Computed values

formula	space group	functional	remark	mean Fermi velocity ⟨vF⟩ [10⁵ m/s]
cubic CeAu2Al	Fm-3m, cubic	TASK	doubtful	3.477
CaZrPd2	P4/mmm	HSEsol	doubtful	5.475
hexagonal LaSbAs	P-6m2, hexagonal	PBEsol	doubtful	6.512
orthorhombic NbGa	Cmcm, orthorhombic	r2SCAN	-	4.554
cubic In2AuAg	Fm-3m, cubic	LDA+SOC	doubtful	11.07
tetragonal MgLa	P4/nmm, tetragonal	HSE06	doubtful	4.309
rhombohedral Ag2In	R3m, rhombohedral	LDA	doubtful	9.959
cubic AuSnSb	F-43m, cubic	rSCAN	-	6.489